Calculated properties

Formula; Space group; System; Functional; Result
Ba₂Ti₆O₁₃(100) slab; C2/m; terminated by a half layer of O, with Ba beneath; r2SCAN+U; sphere-integrated magnetisation of the outermost titanium atoms 0.01 Bohr magnetons
ordered CuIn₀.₅Al₀.₅Te₂; I4̄; substitutional Si impurity at the Al site (SiAl); r2SCAN+rVV10 with HSE06 band edges; "(+1/0) defect level above the top of the valence band 1.15 eV; (+1/0) defect level below the bottom of the conduction band 0.40 eV; (0/-1) defect level above the top of the valence band 1.22 eV; (0/-1) defect level below the bottom of the conduction band 0.33 eV"